Calculated properties

DFT-HSE06 gives the InGa4As2Sb3(100) surface in I-4m2 (6.4 Å thick) an ionisation energy of 4.82 eV. DFT-PBEsol predicts that the (101) surface of BaMgBiH in P4/nmm (8.4 Å film) has an ionisation energy of 4.35 eV. DFT (LDA) gives the (010) surface of Si3Ge2Sn in Cm (8.0 Å film, hydrogen-capped) an ionisation energy of 4.55 eV. In the lab, AgCl (Fm-3m) shows an ionisation energy of 7.55 eV (UPS). DFT (LDA) predicts that the silver(I) chloride(100) surface in P42/mnm (14.1 Å thick) has an ionisation energy of 6.31 eV. LAK predicts that a neutral Se-on-Sn antisite (next to 4 S and 2 Se) in a sheet of Sn3S2Se4 (27-atom cell) has an ionisation energy of 6.40 eV. DFT-HSE06 gives the SrYSe2F(100) surface in P4/nmm (4.1 Å thick) an ionisation energy of 5.71 eV. HISS+SOC gives the InGaWO6(100) surface in P-421m (4.7 Å thick) an ionisation energy of 9.35 eV. DFT-PBEsol predicts that the Ta3AsP2(11-20) surface in P-6m2 (6.6 Å thick) has an ionisation energy of 4.68 eV. DFT (LDA) gives the BaMg2O3(100) surface in Immm (5.3 Å thick) an ionisation energy of 4.39 eV. HISS gives the Li2CdSiS4(100) surface in I-4 (8.4 Å thick) an ionisation energy of 6.56 eV. DFT-r2SCAN gives the Sr2In2O5(100) surface in C2/m (19.2 Å thick) an ionisation energy of 4.13 eV. WC predicts that a 2D form of Sn2HfF8 in C2/m (N = 2 layers) has an ionisation energy of 6.44 eV. DFT-HSE06 gives the (100) surface of ScCuSe2 in C2/m (12.5 Å film) an ionisation energy of 5.30 eV. DFT-PBEsol predicts that the CsCdInP2(100) surface in C2/m (20.5 Å thick) has an ionisation energy of 3.70 eV. HISS+SOC gives the PbSnS2(010) surface in C2/m (16.4 Å thick) (remark: doubtful: the cells may differ in a second way, such as a distortion that only some of them made, so their differences needn't come from the stated change) an ionisation energy of 4.88 eV. DFT (LDA) predicts that a neutral Se vacancy in a sheet of VSe2H (48-atom cell) has an ionisation energy of 5.73 eV. DFT (LDA) gives the (10-10) surface of wurtzite BP in P63mc (8.3 Å film) an ionisation energy of 5.34 eV. DFT-PBEsol gives Se-site Te (3-fold site) in a sheet of SbSe2 (1 of 48 replaced) an ionisation energy of 5.03 eV. DFT-PBEsol gives the LiLuTe2(11-20) surface in P-3m1 (8.4 Å thick) an ionisation energy of 5.27 eV. r2SCAN+D3(BJ) predicts that a 2D form of CdI2-type silicon disulfide (N = 2 layers) has an ionisation energy of 6.73 eV. r2SCAN+D3(BJ)-ATM gives the ZnInNO(100) surface in Pca21 (11.7 Å thick) an ionisation energy of 5.52 eV. DFT-PBEsol predicts that the HfSnGe2O8(010) surface in Cmmm (9.9 Å thick) has an ionisation energy of 7.08 eV. DFT-r2SCAN gives the CsMnBiCl6(11-20) surface in P312 (13.7 Å thick) an ionisation energy of 6.28 eV. DFT-PBEsol gives the In5N2PAs2(100) surface in Imm2 (5.9 Å thick) an ionisation energy of 4.92 eV.